Q: What does GGA-PBEsol give for Rh2Al2Sn in P-3m1?
A: The DOS near EF (about ±0.2 eV) is 0.424 states/eV per atom.